Calculated properties

| Formula | Symmetry | System | Functional | Remark | Result |
|---|---|---|---|---|---|
| 1T-TaSe2 | P-3m1 | - | PBE+D3(BJ) | - | electronic DOS in a window of about ±0.2 eV centered on the Fermi energy 0.482 states/eV per atom; mean magnitude of the group velocity on the Fermi surface 5.728 10⁵ m/s |
| NiPdCoMn(110) surface | Pmm2, #25 | film 8.5 angstroms in thickness | PBE | - | electronic DOS in a window of about ±0.2 eV centered on the Fermi energy 0.900 states/eV per atom; spin polarization ratio near the Fermi energy -59.64 %; maximum site-projected spin moment 3.974 μB |
| Hg | - | (101) surface slab, ~12 Å thick, outermost Hg replaced by Cd | PBEsol | - | electronic DOS in a window of about ±0.2 eV centered on the Fermi energy 0.306 states/eV per atom |
| Rb2OsBr6 | Fm-3m | (111) surface, 11.9 Å film | PBEsol | - | electronic DOS in a window of about ±0.2 eV centered on the Fermi energy 0.593 states/eV per atom; spin polarization ratio near the Fermi energy -99.46 %; maximum site-projected spin moment 1.165 μB |
| AgSc | - | (110) surface slab, ~10 Å thick, outermost Sc replaced by Mg | PBEsol | - | electronic DOS in a window of about ±0.2 eV centered on the Fermi energy 0.603 states/eV per atom |
| Si2CGe(010) surface | Cm, #8 | film 5.1 angstroms in thickness | RPBE | - | electronic DOS in a window of about ±0.2 eV centered on the Fermi energy 0.391 states/eV per atom |
| Ta6Mo | C2/m | - | PBEsol | - | electronic DOS in a window of about ±0.2 eV centered on the Fermi energy 1.089 states/eV per atom |
| NbTiBa2S6 | P-3m1, #164 | - | LDA | - | electronic DOS in a window of about ±0.2 eV centered on the Fermi energy 0.111 states/eV per atom; arithmetic mean of the Voigt and Reuss shear moduli 15.57 GPa; Young's modulus (Voigt–Reuss–Hill average) 43.04 GPa; elastic stiffness c11 103.2 GPa; elastic stiffness c12 40.69 GPa; elastic stiffness c13 26.50 GPa |
| IrW | - | (100) surface slab, ~11 Å thick, outermost Ir replaced by Ru | PBEsol | - | electronic DOS in a window of about ±0.2 eV centered on the Fermi energy 0.823 states/eV per atom |
| PdSe2(001) surface | Pa-3, #205 | film 6.3 angstroms in thickness | PBEsol | - | electronic DOS in a window of about ±0.2 eV centered on the Fermi energy 0.251 states/eV per atom |
| MnP-type MoAs(001) surface | - | film 9.6 angstroms in thickness | PBE | - | electronic DOS in a window of about ±0.2 eV centered on the Fermi energy 0.845 states/eV per atom |
| 6R-TaS2 | R3m | sheet, 3 layers | r2SCAN+D3(BJ)-ATM+SOC | - | electronic DOS in a window of about ±0.2 eV centered on the Fermi energy 0.571 states/eV per atom |
| AlIn2NSb2 | P3m1, #156 | - | PBEsol | - | electronic DOS in a window of about ±0.2 eV centered on the Fermi energy 0.216 states/eV per atom |
| TiSSe | P3m1, #156 | - | LDA | - | electronic DOS in a window of about ±0.2 eV centered on the Fermi energy 0.268 states/eV per atom; mean magnitude of the group velocity on the Fermi surface 3.714 10⁵ m/s |
| NiAl | - | (110) film, about 8 Å thick, with Si for the outermost Al | PBE | - | electronic DOS in a window of about ±0.2 eV centered on the Fermi energy 0.446 states/eV per atom |
| RhRe | - | (110) surface slab, roughly 10 Å in thickness, corresponding to a {100} face of the cubic parent | PW91 | - | electronic DOS in a window of about ±0.2 eV centered on the Fermi energy 1.243 states/eV per atom |
| AgO | - | (101) surface slab, ~8 Å thick | PBEsol | - | electronic DOS in a window of about ±0.2 eV centered on the Fermi energy 0.579 states/eV per atom |
| TiAl2(111) surface | Fm-3m, #225 | film 10.7 angstroms in thickness | PBEsol | doubtful: the cells may differ in a second way, such as a distortion that only some of them made, so their differences needn't come from the stated change | electronic DOS in a window of about ±0.2 eV centered on the Fermi energy 1.065 states/eV per atom |
| θ-TaN | P-6m2 | (11-20) surface, 10.2 Å film | PW91 | - | electronic DOS in a window of about ±0.2 eV centered on the Fermi energy 0.418 states/eV per atom |
| MoVN2(10-10) surface | P-3m1, #164 | film 4.9 angstroms in thickness | PBE | - | electronic DOS in a window of about ±0.2 eV centered on the Fermi energy 0.566 states/eV per atom |
| Ni2GeSi | Pmm2 | - | LDA | - | electronic DOS in a window of about ±0.2 eV centered on the Fermi energy 0.313 states/eV per atom; mean magnitude of the group velocity on the Fermi surface 5.793 10⁵ m/s |
| SnVS4 | C2/m, #12 | ultrathin sheet, number of layers: 1 | PBEsol | - | electronic DOS in a window of about ±0.2 eV centered on the Fermi energy 0.439 states/eV per atom; spin polarization ratio near the Fermi energy 64.77 %; maximum site-projected spin moment 0.762 μB |
| Sn | - | (001) surface slab, ~9 Å thick, outermost Sn replaced by Bi | WC | - | electronic DOS in a window of about ±0.2 eV centered on the Fermi energy 0.553 states/eV per atom |
| Ru2VTa(110) surface | P4/mmm, #123 | film 4.1 angstroms in thickness | PBEsol | - | electronic DOS in a window of about ±0.2 eV centered on the Fermi energy 1.255 states/eV per atom |